Computed values

LaNiTeO6 [C2, monoclinic] | r2SCAN+U | fully spin-polarised energy range at the top of the valence band: 0.66 eV | E_CBM(opposite spin) − E_CBM: 1.62 eV
C4H10Cl4NbS2 [P21, monoclinic] | r2SCAN+rVV10 | fully spin-polarised energy range at the top of the valence band: 1.96 eV | E_CBM(opposite spin) − E_CBM: 0.39 eV
YbTiSbO6 [P312, trigonal] | r²SCAN | fully spin-polarised energy range at the top of the valence band: 0.12 eV | E_CBM(opposite spin) − E_CBM: 2.26 eV
CsRh(HF2)F4 [P-1] | r²SCAN | fully spin-polarised energy range at the top of the valence band: 0.26 eV | E_CBM(opposite spin) − E_CBM: 1.43 eV